DFT results

At the r2SCAN ΔSCF level, the aluminum-zinc pair (Al_Ga–Zn_Ga) in indium gallium zinc oxide (P2/m, monoclinic) (Ga and Zn ordered in rows, charge -1, atom: O with 3 Zn at 1.94 to 1.98 Å and 1 Al at 1.95 Å, 2.0 Å from the defect) (remark: such values missed their lab check) shows a ΔE_B(O 1s) relative to the same site in the perfect lattice of -0.65 eV, an O 1s BE shift referenced to the mean over O sites in the pristine host of -0.57 eV, an initial-state O 1s binding-energy shift with respect to the corresponding site in the pristine crystal of -0.78 eV and a final-state contribution to the O 1s core-level shift relative to the same site in the perfect crystal of 0.13 eV.
At the LAK + defect scattering theory level, a substitutional sulfur impurity (S_Ir) in iridium (Fm3̄m, cubic) shows a specific residual resistivity (dilute limit) of 5.08 μΩ cm per at.%.